Simulation summary

LaNiZn [P4/nmm] / GGA-PBEsol / density 7.492 g/cm³ / mean distance to the nearest neighbour 2.660 Å / lattice constant a 3.889 Å / lattice constant c 7.707 Å / mean distance from the Zn site to its 4 nearest neighbours 2.550 Å